Computed values

r2SCAN gives FeNi6Pt (P-6m2) a calculated electronic band gap of 0.00 eV. r2SCAN gives KCuPu2S4 (Cmcm) a Pu spin moment magnitude (with SOC) of 4.53 μB. r2SCAN gives La2Ag2Zn3 (C2/m) a bare intraband plasma frequency ħω_p of 3.68 eV, a lowest bare plasma energy over all polarisations of 3.41 eV, a lowest bulk plasmon energy of 11.14 eV, a −Re(ε)/Im(ε) at a wavelength of 633 nm of 0.68, a solar energy absorption of an opaque layer of 33 % and a visible transmittance T_vis at a film thickness of 10 nm of 29 %. r2SCAN predicts that La3CuZn (Cmcm) has a relative change in magnetic moment per unit volumetric strain, (dM/M)/(dV/V) of 1.56 and a B of 38.8 GPa.